Calculated properties

Formula & Case & Theory & Remark & E_TS − E(site⁰) − E(H2O, gas) [eV] \\
\hline
normal Si-O bond close to the Si(001)/HfSiO4 interface & 0.1 Å into the Si from interface 1, the upper (001) face of Si against HfSiO4, total charge 0, reaction: among the atoms of Si-O + H2O, a step that breaks O-H and forms Si-O and O-H & HISS & one path at one site in one model; a more direct path may be much lower; not checked against measurements & 1.54 \\
a regular Al-O bond near the interface of Al2O3 on Ge(001) & 0.9 Å into the amorphous Al2O3 from interface 1, the upper (001) face of Ge against Al2O3, total charge 0, reaction: Al-O + H2O → Al-OH + H-O & HISS & one path at one site in one model; an end point may not be fully relaxed; more than one step, with one saddle converged; not checked against measurements & 0.22 \\